- TaSe₂, two-dimensional structure, two monolayers stacked with a 180° twist, selenium above selenium: r2SCAN+D3(BJ) electronic density of states near the Fermi level (within about 0.2 eV) 0.546 states/eV per atom, bilayer E_bind per unit area 0.315 J/m2
- Ni3GaTe2, sheet, two layers, turned 180°, Te over Ga: rVV10 electronic density of states near the Fermi level (within about 0.2 eV) 0.690 states/eV per atom, bilayer E_bind per unit area 0.540 J/m2
- NiTe, two-dimensional structure: DFT (r2SCAN) electronic density of states near the Fermi level (within about 0.2 eV) 0.845 states/eV per atom
- Mn2SSe2, sheet, two layers, turned 180°, Se over Se: SOGGA electronic density of states near the Fermi level (within about 0.2 eV) 0.454 states/eV per atom, spin polarisation in the vicinity of the Fermi level 30.49 %, largest local spin magnetic moment μ_spin 3.731 Bohr magnetons